Simulation summary

Within PBEsol, a (11-20) slab of rhombohedral TaSiC2 in R3m, #160 (8.0 Å film) is found to have a work function of 4.18 eV.

A (110) slab of tetragonal Ti2HfCN2 in I4/mmm, #139 (8.8 Å film) was studied in PW91, where its work function equals 3.03 eV.

Within PBEsol, a (111) slab of vacancy-ordered double perovskite Rb2WCl6 (17.0 Å film) is found to have a work function of 4.00 eV.

A (11-20) slab of hexagonal AlCu in P-6m2, #187 (4.1 Å film) was studied in PBEsol, where its work function equals 4.44 eV.

Within PBE, a (010) slab of monoclinic Pt3Se4Te2 in C2/m, #12 (3.9 Å film) is found to have a work function of 5.19 eV.

Within PBE, a (010) slab of orthorhombic CdIn in Cmmm, #65 (18.9 Å film) is found to have a work function of 4.01 eV.

A nanosheet of monoclinic TaMoS4 in Cm, #8 (1 layer) was studied in revPBE, where its work function equals 5.83 eV.

A (001) slab of orthorhombic ZrTi2N3 in Immm, #71 (4.6 Å film) was studied in r2SCAN, where its work function equals 3.41 eV.

A (110) slab of orthorhombic CoNiSi2 in Pmm2, #25 (8.7 Å film) was studied in LDA, where its work function equals 5.09 eV.

The (10-10) surface of ZrReSi in P-62m (18.0 Å film) was studied in PBEsol, where its work function equals 4.07 eV.

Within PBEsol, a (100) slab of tetragonal YTiGe in P4/nmm, #129 (8.0 Å film) is found to have a work function of 3.53 eV.

The (100) surface of TiWNi4 in C2/m (7.7 Å film) was studied in revPBE, where its work function equals 4.38 eV.

The (100) surface of TiBrCl in P4/nmm (4.6 Å film) was studied in LDA, where its work function equals 3.60 eV.

Within PBEsol, the (100) surface of Fe2GaN in P21 (4.1 Å film) is found to have a work function of 4.40 eV.

A nanosheet of monoclinic NbWS4 in Cm, #8 (1 layer) was studied in optB88-vdW, where its work function equals 6.14 eV.

Within LDA, a (001) slab of monoclinic NiCu in C2/m, #12 (16.8 Å film) is found to have a work function of 4.99 eV.

A (100) slab of orthorhombic Sc3CoC4 in Immm, #71 (8.5 Å film) was studied in PW91, where its work function equals 3.37 eV.

Within r2SCAN+rVV10, a (10-10) slab of 1T-PdTe2 (10.5 Å film) is found to have a work function of 4.99 eV.

A (0001)-oriented film of Ag (about 7 Å thick, with Cu for the outermost Ag) was studied in PBEsol+D3(BJ) (remark: doubtful), where its work function equals 4.67 eV.

A (100) slab of C49 TiSi2 (3.5 Å film) was studied in PBEsol, where its work function equals 4.43 eV. As measured, TiSi2 (Fddd) has a work function of 3.95 eV.

The (11-20) surface of CoNiSi4 in R-3m (3.8 Å film) was studied in PBE, where its work function equals 4.61 eV.

A (111) slab of NaTl-type LiZn in Fd-3m, #227 (14.2 Å film) was studied in PBE, where its work function equals 2.94 eV.

Within LDA, a (010)-oriented film of FeSb2 (about 13 Å thick) (remark: doubtful) is found to have a work function of 4.78 eV.

A (001) slab of B1 HfN (9.1 Å film) was studied in PBE, where its work function equals 2.28 eV. In the lab, HfN (Fm-3m) shows a work function of 3.7 eV.